DFT results

* In$_5$Ga$_2$P$_3$Sb$_4$ (space group R3m, No. 160): DFT-PBEsol (remark: without LO-TO splitting) ω$_{max}$(Γ) 307 cm^-1
* Nb4Ni4SiGe3 (space group I4mm), +0.75% uniaxial strain along [110]: DFT-PBEsol (remark: without LO-TO splitting) ω$_{max}$(Γ) 399 cm^-1